r2SCAN predicts that Ti at a substitutional site (TiGe) (site 2 of 2) in 4H-Ge (1 out of 32) has a unit-cell parameter a of 4.015 Å, a cell length c of 13.21 Å, an average distance from the dopant site to its 4 nearest neighbors of 2.513 Å and a relative change in volume per atom of 1.080 %.
rVV10 predicts that a sheet of HfS2 [R-3m] (3 layers) has a cleavage energy of 0.37 J/m^2.
HSE06+D3(BJ) predicts that ScSb3Se6 [Cm] has a calculated largest eigenvalue gap in the neighborhood of the Fermi level of 0.711 eV and a calculated E_LUMO − E_HOMO of 0.711 eV.
PBEsol predicts that Se-site As (AsSe) (site 1 of 6) in ZnCs₂P₂Se₆ [P1̄] (1 out of 24) has a substitution energy of 1.63 eV.
r2SCAN predicts that a (101̄1) slab of Sn₄Pd₃ [R3̄m] (3.7 Å thick film) has a mean distance to the closest neighbouring atom of 2.617 Å, an extent of the slab's atomic coordinates along the surface normal of 1.799 Å and a shortest interatomic distance d_min of 2.596 Å.
PBEsol gives a neutral As monovacancy (VAs) (site 8 of 8) in Al₅Ga₃As₈ [Pm] (32-site supercell) (remark: doubtful: the k-points may have missed a band edge, or a crossing of bands) a calculated largest eigenvalue gap in the neighborhood of the Fermi level of 0.394 eV.
r2SCAN gives RuMnLuSi₂ [I4̄m2] an electronic density of states near the Fermi level (within about 0.4 eV) of 0.319 states/eV per atom, a spin polarization P close to the Fermi level of 16.20 %, an arithmetic mean of the Voigt and Reuss shear moduli of 85.78 GPa, a polycrystalline Young's modulus (Hill) of 216.4 GPa, a second-order elastic constant C11 of 238.7 GPa and a second-order elastic constant C12 of 111.4 GPa.
LDA gives Sn substituting for Ga in NbCr4Ga [F-43m] (1 in 4) an electronic density of states near the Fermi level (within about 0.4 eV) of 0.668 states/eV per atom.
HISS predicts that a (010) slab of UNa₂S₃ [C2/m] (5.9 Å thick film) has a conduction band minimum below the vacuum level of 2.99 eV.
vdW-DF-cx+U predicts that Pt-site vanadium in pyrite PtN₂ (1 out of 8) (remark: doubtful: the moment doesn't fit the electron count, so bands are partly filled on this k-mesh) has a total spin magnetic moment of the cell of 2.053 μ_B and a maximum spin magnetic moment on a single atom of 1.856 μ_B.
r²SCAN+rVV10 predicts that the (100) surface of Co2Cu5 [Immm] (6.1 Å film) has a net magnetic moment μ of 0.56 Bohr magnetons per atom.
r²SCAN+D3(BJ)+SOC gives Ta3W3C2N4 [P3m1] a ΔE_f of -0.80 eV per atom.